First-principles data

Q: What does r2SCAN give for trigonal BaBiPuO6 in P-31c, no. 163?
A: The E_f is -2.30 eV per atom.

Q: What does r2SCAN give for orthorhombic Ti6O in Cmmm, no. 65?
A: The E_f is -0.86 eV per atom.

Task: estimate the r2SCAN result for hexagonal Ti6VBi2 in P-62m, no. 189.
Answer: E_f -0.12 eV per atom

Q: What does r2SCAN+rVV10 give for orthorhombic Rb2LiPbI5 in Cmc21, no. 36?
A: The E_f is -1.32 eV per atom.

Q: What does r2SCAN+rVV10 give for tetragonal SrCaMg2Bi4 in I4mm, no. 107?
A: The E_f is -0.69 eV per atom.

Task: estimate the r2SCAN result for tetragonal FeRhPt2 in P4/mmm, no. 123.
Answer: E_f -0.27 eV per atom

Task: estimate the r2SCAN result for orthorhombic Ba3Pd2Zn3 in Cmcm, no. 63.
Answer: E_f -0.45 eV per atom

Task: estimate the r2SCAN result for trigonal Ti8Au2C3N3 in P-3m1, no. 164.
Answer: E_f -1.24 eV per atom

Task: estimate the r2SCAN result for rhombohedral Pt2AgSi4 in R-3m, no. 166.
Answer: E_f -0.30 eV per atom

Q: What does r2SCAN+rVV10 give for monoclinic PrSmCl3 in C2/m, no. 12?
A: The E_f is -2.24 eV per atom.

Q: What does r2SCAN give for NbNiCu in Imm2?
A: The E_f is -0.08 eV per atom.

Task: estimate the r2SCAN+rVV10 result for TiSnS3 in P21/m.
Answer: E_f -1.03 eV per atom

Q: What does r2SCAN give for rhombohedral SrBi2PtO6 in R3, no. 146?
A: The E_f is -1.40 eV per atom.

Q: What does r2SCAN give for monoclinic La3Pd2Al4 in C2/m, no. 12?
A: The E_f is -0.65 eV per atom.

Q: What does r2SCAN give for orthorhombic ordered Hf0.5Ti0.5Si2 in Amm2, no. 38?
A: The E_f is -0.55 eV per atom.

Experiment gives MgSeO4 (phase not stated) a formation enthalpy of -971.32 kJ/mol (powder, 298.15 K, solution calorimetry).
Task: estimate the r2SCAN result for MgSeO4 in Cmce.
Answer: E_f -1.51 eV per atom

Task: estimate the r2SCAN result for orthorhombic Ca2Au3Sn in Pmm2, no. 25.
Answer: E_f -0.75 eV per atom

Q: What does r2SCAN give for rhombohedral LaCo2Zn in R-3m, no. 166?
A: The E_f is -0.08 eV per atom.

Q: What does r2SCAN give for CaZrTeO6 in P312?
A: The E_f is -2.51 eV per atom.

Task: estimate the r2SCAN result for Ti5Mn4Sn in P4/mmm.
Answer: E_f -0.13 eV per atom

Q: What does r2SCAN give for cubic K2NaMgF6 in Fm-3m, no. 225?
A: The E_f is -2.93 eV per atom.

Task: estimate the r2SCAN+U result for monoclinic Cu3Mn(PO4)4 in Pm, no. 6.
Answer: E_f -1.82 eV per atom

Q: What does r2SCAN give for orthorhombic Sr2Ir2Cu in Immm, no. 71?
A: The E_f is -0.28 eV per atom.

Q: What does r2SCAN give for rhombohedral WRu4Ga3 in R-3m, no. 166?
A: The E_f is -0.34 eV per atom.

Task: estimate the r2SCAN+rVV10 result for monoclinic CsPbNpTe3 in P21/m, no. 11.
Answer: E_f -1.06 eV per atom

Q: What does r2SCAN give for rhombohedral SrMg2Ag2Ga2 in R-3m, no. 166?
A: The E_f is -0.28 eV per atom.

Q: What does r2SCAN give for cubic Rh5Cu5B2 in F-43m, no. 216?
A: The E_f is -0.17 eV per atom.

Task: estimate the r2SCAN result for Cu2ZrSeS2 in C2/m.
Answer: E_f -0.98 eV per atom

Task: estimate the r2SCAN result for hexagonal Mg3Ni2PtIn3 in P-62m, no. 189.
Answer: E_f -0.30 eV per atom

Q: What does r2SCAN give for Zr4CSb2N in P-3m1?
A: The E_f is -1.08 eV per atom.

Task: estimate the r2SCAN result for monoclinic Ti6VGa5 in P2/m, no. 10.
Answer: E_f -0.46 eV per atom

Task: estimate the r2SCAN result for orthorhombic Ag2Au4Ga in Cmmm, no. 65.
Answer: E_f -0.06 eV per atom